Calculated properties

| compound | space group | functional | shear modulus [GPa] | Young's modulus [GPa] | Poisson ratio | density [g/cm³] | hydrostatic bulk modulus [GPa] | universal anisotropy index |
|---|---|---|---|---|---|---|---|---|
| Au2SnTe3 | Imm2 | r²SCAN+rVV10 | 13.9 | 38.5 | 0.38 | 7.74 | 54.2 | 1.1 |
| Rb3Ag4Cl9 | R-3m | r²SCAN+rVV10 | 9.1 | 24.9 | 0.38 | 3.99 | 33.3 | 0.95 |